Simulation summary

formula, space group, system, method, remark, result
a 6-atom Ir cluster on Ag(111), -, "lowest form found, unreacted with the surface", RPBE, the same calculation in r2SCAN+rVV10 missed its lab check, binding energy per atom against isolated adatoms (positive if bound) 2.07 eV; energy per atom relative to the bulk metal 1.87 eV; binding energy per atom against free atoms (positive if bound) 4.66 eV; energy to split into adsorbed clusters of 4 and 2 atoms 3.29 eV; energy to split into adsorbed clusters of 3 and 3 atoms 4.00 eV
the gas-phase dissociative electron attachment e⁻ + GaH2I → GaHI + H⁻, -, -, ωB97M-V//ωB97X-D3(BJ), not checked against measurements, thermochemical threshold energy at 0 K 2.48 eV
gas-phase negative ion formation via e⁻ + SnF4 → SnF3⁻ + F, -, -, B2GP-PLYP-D3(BJ)//ωB97X-D3(BJ), not checked against measurements, thermochemical threshold energy at 0 K 0.31 eV
the reaction AlH2(dmap)* → AlH2* + dmap* on Al/Ni-terminated NiAl(110), -, dmap: 1-dimethylamino-2-propoxide, optB88-vdW//rev-vdW-DF2, "the same calculation in rev-vdW-DF2 missed its lab check; only an estimate, as no saddle converged", activation barrier from the adsorbed reactant 1.59 eV; energy of the transition state relative to the gas-phase reactant -0.58 eV
Si_Sn point defect in suspended monolayer 1T-SnS2, -, -, HSE06, such values missed their lab check, transition level above valence band (+2/0) 0.43 eV; transition level below conduction band (+2/0) 2.09 eV; transition level relative to the vacuum level (+2/0) -7.01 eV
amorphous Al2O3 with a surface OH density of 7.2 nm⁻², -, "surface O atom (bonded to 2 Al, and to Ti of the adsorbate; 1.7 Å below the adsorbate-free surface's top heavy atom) beside intact adsorbed TiI4, adsorption density 0.90 nm⁻²", r²SCAN+rVV10, "one small patch, and a learned potential made the glass; the surface is metastable, as it has a lower form; partly dissociated, with a bond stretched by over 18%; a bond of the surface opens", shortest bond length O-Al 1.86 Å; longest bond length O-Al 1.89 Å; bond length O-Ti (to the adsorbate) 2.04 Å
amorphous indium zinc oxide with an atomic In:Zn ratio of 1:3, -, "O atom (bonded to 4 Zn; to 1 In and 4 Zn without the defect; 2.71 Å from the defect) at interstitial H (charge -1; as H on metal; nearest metals Zn at 1.7 Å, Zn at 1.8 Å, In at 2.7 Å, Zn at 2.7 Å and Zn at 2.9 Å)", HSE06 on r²SCAN geometries, such values missed their lab check; a learned potential made the glass; usually not the lowest form at this charge, quadrupole coupling C_Q of ¹⁷O 3.86 MHz
amorphous In-Ga-Zn oxide (In:Ga:Zn = 1:3:2), -, "O atom (bonded to 1 In, 1 Ga and 2 Zn; 2.45 Å from the defect) at an O vacancy (charge +2; the missing O was bonded to 2 In and 2 Zn; nearest metals In at 2.0 Å, In at 2.2 Å, Zn at 2.7 Å, Zn at 3.2 Å and Zn at 3.7 Å)", r2SCAN, "not checked against measurements; a learned potential made the glass; without the cell's charged background, about 0.2 eV higher per unit of positive charge; with the core hole its sign may differ", initial-state O 1s binding-energy shift (relative to its element's mean in the defect-free film) 0.48 eV; initial-state O 1s binding-energy shift (relative to the same atom without the defect) 0.42 eV
aqueous equilibrium [SiF2(OH)3]⁻ ⇌ [SiO2F2]²⁻ + H2O + H⁺, -, -, ωB97M-V/SMD//B3LYP-D4 with 12 explicit outer waters, this method missed its lab check; the method's mean absolute error on like measurements is 1.6 log units, pKa at 25 °C 10.8; standard Gibbs energy of reaction at 25 °C 61.6 kJ/mol
gas-phase dissociation Nb(OEt)2 → Nb(OEt) + OEt, -, -, B2GP-PLYP-D3(BJ)//ωB97X-D3(BJ), not checked against measurements; a structure keeps a stray imaginary mode, bond dissociation energy at 0 K 5.35 eV
"free-standing HfO2 slab (parent phase: tetragonal P42/nmc, orientation: (110), cation layers: 4)", -, "H2O adsorbed on both surfaces at 2 per 26 Å² each, indexed to lattice parameters 3.6, 3.6 and 5.2 Å", r²SCAN on r²SCAN+rVV10 geometries, the same calculation in r2SCAN+rVV10 missed its lab check; the bare film was held to its symmetry, "energy change from the bare film (per H2O taken up, negative if favorable) -2.047 eV"
"Zr-doped InGaZnO4 (R3m, 11.1% of Zn sites substituted, 1.4×10²¹ cm⁻³)", -, "layered Ga/Zn ordering, periodically repeated neutral impurities, r2SCAN lattice of the pure host crystal, spin-orbit coupling not included", TASK on r²SCAN geometries, the same calculation in HSE06 missed its lab check, rise of the absorption edge (undoped host with as many electrons in rigid bands) 1.798 eV; optical effective mass (undoped host with as many electrons in rigid bands) 0.639 m_e; unscreened plasma energy (undoped host with as many electrons in rigid bands) 2.43 eV
TaN (tantalum nitride), No. 225, "H randomly substituted for N, 12% of N sites, equivalent to 5.8 per 100 total lattice sites", LDA on PBEsol geometries, the perfect host distorts too, density of states at the Fermi level 0.31 states/(eV atom)
"TiN/o-HfO2/TiN stack in short circuit ((001)-oriented Pca2_1 film, Ti-terminated (111) electrodes)", -, "4 cation layers thick, rock-salt TiN strained to match the film, abrupt interfaces, single domain, polarization referenced to cubic fluorite, layers numbered from the interface the polarization points away from", r²SCAN+rVV10, not checked against measurements, density of states at the Fermi level in cation plane 1 0.22 per eV per cation; density of states at the Fermi level in cation plane 2 0.012 per eV per cation; density of states at the Fermi level in cation plane 3 0.021 per eV per cation; density of states at the Fermi level in cation plane 4 0.29 per eV per cation
"TiO2 (anatase, (101) surface, no adsorbates)", -, "ordered monolayer of the thiol C11H22S (R-SH → RS* + H*, R = undec-10-enyl, H* on a surface anion)", BEEF-vdW on rev-vdW-DF2 geometries, "this kind of calculation missed its lab check; at one density or more, protons moved, so the layer isn't quite the equation's product", "packing density with the lowest energy per molecule (out of 2.58, 3.45 and 5.17) 2.58 molecules/nm²"
wurtzite GaN with Zn on 33.3% of the cation sites and Nb on 16.7% of the cation sites, -, "stress-free, one quasi-random Ga24Zn16Nb8N48 cell", HSE06, not checked against measurements, lattice constant a 3.271 Å; lattice constant c 5.221 Å
"H atom transfer from adsorbed CH2OH to the Si-terminated NbSi2(10-12) surface, leaving CHOH*", -, -, harmonic transition-state theory on RPBE//rev-vdW-DF2, the surface itself rearranges, "log10 of the backward rate constant in s⁻¹ (300 °C, per site at unit coverages) 9.4"
β-phase Si3N4 (0001) surface functionalized with NH2 at 6.0 groups/nm² and NH at 6.0 groups/nm², -, "etch step (*N)2(*NH)Ti(NH2) + HF(g) + H2O(g) → (*N)2(*NH)TiF + H2O(g) + NH3(g) (HF replacing NH2, with H2O as the proton's relay; Ti in place of the reacting Si atom), 1.50 nm² surface cell", r²SCAN+rVV10, -, zero-point correction to the activation barrier (from the adsorbed state) -0.11 eV; zero-point correction to the transition-state energy (relative to the separated reactants) 0.08 eV; zero-point correction to the co-adsorption energy of both molecules before reaction 0.19 eV; zero-point correction to the reaction energy (from the separated reactants to the separated products) 0.07 eV
gas-phase reaction e + GaFCl2 → GaCl2 + F⁺ + 2e, -, -, CCSD(T)//ωB97X-D3(BJ), not checked against measurements, thermochemical threshold energy at 0 K 22.61 eV
MFM capacitor of tetragonal (P4mm) PbTiO3 (001) with its TiN(001) top and bottom electrodes shorted, -, "16 cation planes thick, ending in TiO2 below and PbO above, rock-salt TiN strained to fit the film, abrupt single-domain model, at the bottom electrode", spin-polarized r²SCAN+rVV10 on geometries relaxed without spin, "the same calculation in r2SCAN+rVV10 missed its lab check; the electrode is strained by up to 8.1%; sensitive to the k-mesh; carriers spilled into the film in r2SCAN+rVV10, so barriers and fields reflect a pinned band edge, not the interface; includes any change in the interface's bonding", change in the electron barrier on polarization switching (pointing away from the electrode minus toward it) 0.23 eV
gaseous SiMeCl, -, name: chloro(methyl)silicon, ωB97M-V//ωB97X-D3(BJ), not checked against measurements, vertical ionization energy 8.96 eV; adiabatic ionization energy 8.57 eV; vertical electron affinity 0.53 eV; anion vertical detachment energy 0.88 eV
W4 cluster on a (101)-oriented α-cristobalite SiO2 substrate with an areal density of 4.9 Si-CH3/nm², -, "most stable cluster geometry obtained, surface reaction not included", rev-vdW-DF2, the same calculation in r2SCAN+rVV10 missed its lab check; rests on an intact structure that is metastable against reacting with the surface, binding energy per atom against isolated adatoms (positive if bound) 4.09 eV; energy to detach one atom as an isolated adatom 5.69 eV
the reaction CHNH2* → CNH2* + H* on Co(0001), -, -, optB88-vdW//rev-vdW-DF2, the same calculation in rev-vdW-DF2 missed its lab check; the program warned about an electronic state, activation barrier from the adsorbed reactant 0.13 eV
rutile TiO2 codoped with 1 Ga_Ti and 1 Cl_O per 8 f.u., -, "lowest-energy configuration found, relaxed at zero stress, space group Cm, ideal rutile axes a ≤ b, single domain, clamped, 0 K", PBEsol, "the same calculation in r2SCAN+rVV10 missed its lab check; the cell is polar, so this may be a frozen ferroelectric's response; undoped rutile TiO2 comes out much too soft", lowest principal static permittivity 27.2; middle principal static permittivity 83.6; highest principal static permittivity 146